Ni3Pd2PtMnFe [Pm]
functional: r2SCAN
mass density: 10.99 g/cm3
average nearest-neighbor distance ⟨dNN⟩: 2.579 Å
a: 4.590 Å
cell length b: 2.696 Å
lattice constant c: 8.652 Å
conventional unit cell angle β: 101.3 degrees

ZrHfO [P3m1]
functional: HSE06
V/N: 15.6 Å3/atom

Ti10B3C3Si4 [P2/m]
functional: PET-MAD-S 1.6 (machine-learned potential)
V/N: 12.9 Å3/atom

PdTa5 [P4/mmm]
functional: PET-OMAD-S (machine-learned potential)
elastic tensor component C44: 64.28 GPa
Poisson's ratio νH in the Hill approximation: 0.390
polycrystalline P-wave velocity: 3.926 km s⁻¹
transverse sound velocity vt of the polycrystalline aggregate: 1.667 km s⁻¹
ΘD (elastic): 217.4 K

Cs2AuMnBr6 [I4/mmm], (100) surface, 15.4 Å film
functional: r2SCAN
magnetization M: 0.40 μ_B/atom

MgHgS2 [Cm], (010) surface, 9.4 Å film
functional: PET-OMAD-S (machine-learned potential)
remark: doubtful: the cell's symmetry or starting geometry may have kept it from a lower structure
surface energy σ: 0.42 J/m^2

InBi2O4F [C2/m], (010) surface, 8.5 Å film
functional: HSE06
average nearest-neighbor distance ⟨dNN⟩: 2.127 Å
film thickness (nucleus to nucleus): 7.353 Å
minimum interatomic distance: 1.996 Å

BeCd3S4 [I-42m], (100) surface, 11.2 Å film
functional: LDA
CBM depth below vacuum: 5.56 eV

TaNb2Si2 [P4/mbm]
functional: MS-B86bl
D(E) averaged from about 0.4 eV below to about 0.4 eV above EF: 0.532 states/eV per atom
mixing enthalpy with respect to P4/mbm Nb3Si2 and P4/mbm Ta3Si2: -23.08 meV atom⁻¹

ordered InP0.5Sb0.5 [Cm], (010) surface, 10.9 Å film
functional: r2SCAN+SOC
remark: doubtful: it includes the strain energy of another functional's geometry
surface energy σ: 0.50 J/m^2

BiRhBaO6 [P312], (11-20) surface, 10.8 Å film
functional: r2SCAN
ionization potential (IP): 6.09 eV

Ga3Pt4Ba2Sb [C222], point defect La_Ba, 1 in 6
functional: r2SCAN+D3(BJ)-ATM
D(E) averaged from about 0.4 eV below to about 0.4 eV above EF: 0.380 states/eV per atom

HfZr3Sn2N2 [P3m1], Ti substituting for Zr (site 1 of 3), 1 in 12
functional: r2SCAN+SOC
remark: doubtful
D(E) averaged from about 0.4 eV below to about 0.4 eV above EF: 0.470 states/eV per atom

Zr3Hf2ScN6 [C2/m]
functional: HISS
D(E) averaged from about 0.4 eV below to about 0.4 eV above EF: 0.225 states/eV per atom

Au2Sc3Mg [P4/mmm], (101) surface, 13.0 Å film
functional: HISS
D(E) averaged from about 0.2 eV below to about 0.2 eV above EF: 0.653 states/eV per atom

SnInNi3Se2 [R-3m], point defect Te_Se, 1 in 8
functional: r2SCAN
a: 5.455 Å
lattice constant c: 14.13 Å
mean distance between the dopant and its 3 nearest neighbours: 2.428 Å
ΔV/V (per-atom volumes): 1.491 %

CuNiIrBa [R3m], (11-20) surface, 4.2 Å film
functional: HISS
magnetization M: 0.25 μ_B/atom

TiZr2SiO8 [Cmm2], point defect Nb_Ti, 1 in 4
functional: RS-DDH
computed E_LUMO − E_HOMO: 2.093 eV
net spin magnetic moment per cell: 1 Bohr magnetons
largest atomic spin magnetic moment: 0.455 Bohr magnetons

SnSc2Mg [P4/mmm], neutral point defect V_Sn, 32-atom cell, from the pure elements
functional: r2SCAN
defect formation energy: 3.75 eV

PbSnGa2Pt2Ba2Ge2 [C2]
functional: LAK
D(E) averaged from about 0.4 eV below to about 0.4 eV above EF: 0.355 states/eV per atom

ordered In0.4Al0.6N [I-4m2], point defect O_N (site 3 of 3), 1 in 25
functional: HSE06
computed largest energy gap near the Fermi level: 2.231 eV
computed E_LUMO − E_HOMO: 0.000 eV

ZnMg2O3 [C2/c]
functional: PBEsol
shear modulus (VRH average): 103.5 GPa
VRH Young's modulus: 257.8 GPa
Poisson's ratio νH in the Hill approximation: 0.246
polycrystalline P-wave velocity: 8.051 km s⁻¹
transverse sound velocity vt of the polycrystalline aggregate: 4.675 km s⁻¹
ΘD (elastic): 730.0 K

Cu2Sb2Se5, neutral Se vacancy (next to 2 Cu) in a sheet, 36-atom cell
functional: PBEsol
D(E) averaged from about 0.4 eV below to about 0.4 eV above EF: 0.445 states/eV per atom

ZnRh3Ca2 [R-3m], neutral point defect Zn_Rh, 24-atom cell
functional: r2SCAN+SOC
D(E) averaged from about 0.4 eV below to about 0.4 eV above EF: 0.660 states/eV per atom

Nb6Mo5Ru [Immm], (001) surface, 6.8 Å film
functional: r2SCAN+D3(BJ)-ATM
work function: 4.67 eV

ZnAg4Pd5 [P4/mmm], (110) surface, 4.0 Å film
functional: r2SCAN+D3(BJ)-ATM
computed VBM–CBM gap: 0.00 eV

CoIr2Ti4 [R-3m], (0001) surface, 13.8 Å film
functional: HSE06
remark: doubtful: it includes the strain energy of another functional's geometry
surface energy σ: 1.53 J/m^2

SnRuVTi [F-43m]
functional: r2SCAN
V/N: 15.9 Å3/atom

Rb3K2CuP2 [R-3m]
functional: PET-OMat-S (machine-learned potential)
shear modulus (VRH average): 11.76 GPa
VRH Young's modulus: 28.67 GPa
elastic tensor component C11: 32.39 GPa
elastic tensor component C12: 12.46 GPa
elastic tensor component C13: 5.31 GPa
elastic tensor component C33: 42.38 GPa

NiRh3La2 [R-3m], point defect Au_Rh, 1 in 12
functional: HSE06
substitution energy E_sub: 0.30 eV

InRhFeHf [F-43m], neutral point defect V_Rh, 32-atom cell
functional: r2SCAN
remark: doubtful: the run may have ended in a false, metastable or unconverged electronic or spin state
D(E) averaged from about 0.4 eV below to about 0.4 eV above EF: 0.828 states/eV per atom
spin polarization near EF: -32.20 %
net spin magnetic moment per cell: 9.304 Bohr magnetons
largest atomic spin magnetic moment: 2.096 Bohr magnetons

NiMo9Si6 [C2], neutral point defect V_Si (next to 8 Mo and 2 Si), 32-atom cell
functional: optPBE-vdW
D(E) averaged from about 0.4 eV below to about 0.4 eV above EF: 0.630 states/eV per atom